Calculated properties

crystal  system  method  remark  result
inward diffusion of N at the Cu(111) surface  2.0 N atoms/nm², from its most stable site up to 2.15 Å deep to that 2.15 to 4.3 Å deep  rev-vdW-DF2 + harmonic transition-state theory  -  log10 of the rate coefficient in 1/s at 200 °C -5.0; log10 of the rate coefficient in 1/s at 300 °C -1.9; log10 of the rate coefficient in 1/s at 400 °C 0.3
gas-phase reaction SiI3N(C(CH3)(NCH3))(CH3) → CH3NC(CH3)NCH2 + SiHI3  -  transition-state theory on ωB97M-V//PBE0-D3(BJ) with Lindemann falloff  this method missed its lab check on main-group rates  log10 of the rate coefficient in s⁻¹ at 300 °C with N2 as bath gas at 100 Pa -9.6
hydrogenated amorphous silicon carbonitride (SiCN:H) with 21% H (modelled as Si46N32C26H28)  reaction Si-C + HF → Si-F + H-C of one molecule with one Si-C bond, at one 2.03 Å bond picked for a low transition state, with the attacked Si bonded to 2 N and 2 C, and the leaving C to 4 Si at angles of 112°, 121° and 131° to the bond  transition-state theory on r2SCAN+rVV10  not checked against measurements; the glass is a bond-switching model; this glass's gap and easiest reactions may be those of defects; no tunnelling or back reaction  common logarithm of the rate constant in s⁻¹ at T = 400 °C, given a molecule neighboring the bond 11.1; log10 of the rate in s⁻¹, normalized per bond, at the equilibrium gas loading for 1 bar and 400 °C 4.8; common logarithm of the rate constant in s⁻¹ at T = 900 °C, given a molecule neighboring the bond 11.7; log10 of the rate in s⁻¹, normalized per bond, at the equilibrium gas loading for 1 bar and 900 °C 5.3
a-SiBCN (8 at.% H, Si28B24N54C8H10 supercell)  reaction B-C + NH3 → B-NH2 + H-C of one molecule with one B-C bond, at one 1.72 Å bond picked for a low transition state, with the attacked B bonded to 1 N and 2 C, and the leaving C to 4 B at angles of 87°, 109° and 119° to the bond  transition-state theory on r2SCAN+rVV10  not checked against measurements; the glass is a bond-switching model; this glass's gap and easiest reactions may be those of defects; may be several orders of magnitude too high; no tunnelling or back reaction  common logarithm of the rate constant in s⁻¹ at T = 25 °C, given a molecule neighboring the bond -3.3; log10 of the rate in s⁻¹, normalized per bond, at the equilibrium gas loading for 1 bar and 25 °C -3.3